First-principles data

When the point defect Ti_In^{0} in ZrTiPdIn in #99 (cell size N_atoms = 32) is calculated with DFT (r2SCAN), the mean outward relaxation of the nearest neighbours around the defect is -0.045 Å and the maximum displacement of a host atom from its unrelaxed position is 0.148 Å. When the point defect Cl_Se in AgInSe2 in #166 (substituted fraction x = 1/26) is calculated with DFT-PBEsol, the substitution energy E_sub is -0.92 eV. We ran r²SCAN+D3(BJ)+SOC on a (110)-oriented surface of ordered TiGe0.5Si1.5 in #25 (9.0 Å slab) and found that its surface energy is 1.83 J/m². When Ag2ZnSiS2Te2 in #42 is calculated with hybrid DFT (HSE06), the cell volume per atom is 25.4 Å³/atom. When MgAg6Al in #187 is calculated with hybrid DFT (HSE06) (remark: doubtful), the density of states N(E) averaged over approximately EF ± 0.4 eV is 0.261 states/eV per atom. We ran DFT-PBEsol on Zn8SeTe7 in Pmm2 and found that its calculated energy gap is 1.00 eV. When the point defect Ti_Hf in cotunnite HfO2 (substituted fraction x = 1/16) is calculated with DFT (r2SCAN), the cell length a is 5.528 Å, the b is 3.313 Å, the lattice parameter c is 6.448 Å, the mean distance between the dopant and its 9 nearest neighbours is 2.250 Å and the ΔV_atom/V_atom is -0.650 %. We ran r²SCAN+rVV10 on a neutral Co-on-Cr antisite in CrCo3 in P4/mmm (32-atom cell) (remark: doubtful) and found that its density of states N(E) averaged over approximately EF ± 0.4 eV is 0.844 states/eV per atom, its near-EF spin polarization is -31.35 %, its net spin magnetic moment per cell is 45.7 μB and its maximum spin magnetic moment on a single atom is 2.499 μB. We ran hybrid DFT (HSE06) on the point defect Te_Se^{0} in ordered CaSe0.5Te0.5 in #123 (cell size N_atoms = 32) and found that its calculated widest band gap in the vicinity of the Fermi level is 2.512 eV and its calculated energy separation between the highest filled and lowest empty states is 2.512 eV. We ran DFT-PBEsol on a (110)-oriented surface of Fe4CoPd2Ni in #99 (7.5 Å slab) and found that its E_vac − EF is 4.75 eV. When the point defect Ga_Cd (site 4 of 4) in MgCd2S3 in #8 (substituted fraction x = 1/12) is calculated with DFT (r2SCAN), the cell length a is 15.12 Å, the b is 4.115 Å, the lattice parameter c is 9.757 Å, the mean distance between the dopant and its 4 nearest neighbours is 2.435 Å and the ΔV_atom/V_atom is -0.238 %. When Li4Ba4BiSb3 in #107 is calculated with DFT (r2SCAN), the cell volume per atom is 31.6 Å³/atom. We ran PBE0 on Mg2Al2Se3Te2 in #164 and found that its calculated widest band gap in the vicinity of the Fermi level is 3.298 eV and its calculated energy separation between the highest filled and lowest empty states is 3.298 eV. We ran EV93 on the (11-20) surface of Pb4CdS3Se2 in R3m (6.2 Å film) (remark: doubtful: the cell's symmetry or starting geometry may have kept it from a lower structure) and found that its E_vac − E_CBM is 3.35 eV. We ran rev-vdW-DF2 on Nb2SSeTe2 in #156 (remark: doubtful: the cell's symmetry or starting geometry may have kept it from a lower structure) and found that its density of states N(E) averaged over approximately EF ± 0.4 eV is 0.726 states/eV per atom. When the point defect H_i^{0} in Y3Sb in #1 (cell size N_atoms = 32) is calculated with MVS, the density of states N(E) averaged over approximately EF ± 0.4 eV is 1.059 states/eV per atom. We ran HLE17 on Ba2MgAu4Si3 in #115 and found that its density of states N(E) averaged over approximately EF ± 0.4 eV is 0.423 states/eV per atom. When MgHf5Ni6 in #71 is calculated with DFT (r2SCAN), the heat of formation is -0.41 eV atom⁻¹. When RuFeAl2 in #225 is calculated with DFT (r2SCAN), the cell length a is 5.871 Å. We ran DFT (LDA) on ZrIr in #63 (remark: doubtful: it includes the strain energy of another functional's geometry) and found that its heat of formation is -0.87 eV atom⁻¹. We ran PBEsol+DMFT on Mn2Co21B6 in #225 and found that its max. long-lived d moment (PM state) is 3.410 μB and its largest instantaneous d-shell moment m_inst is 3.620 μB. We ran r²SCAN-L on Ag substituting for Ir in TiIrAl5 in P4/mmm (1 in 4) and found that its density of states N(E) averaged over approximately EF ± 0.4 eV is 0.455 states/eV per atom. When the point defect In_Ge in GeSi5 in #3 (substituted fraction x = 1/8) is calculated with DFT (r2SCAN), the calculated widest band gap in the vicinity of the Fermi level is 0.535 eV and the calculated energy separation between the highest filled and lowest empty states is 0.000 eV. When a (010)-oriented surface of Sr2CaP4 in #43 (8.6 Å slab) is calculated with DFT (LDA) (remark: doubtful: it includes the strain energy of another functional's geometry), the surface energy is 0.69 J/m².